{"compound": "Y₂FeRh₃", "space_group": "P6₃/mmc", "system": "(112̄2) surface", "method": "r2SCAN meta-GGA", "surface formation energy [J/m²]": 1.7}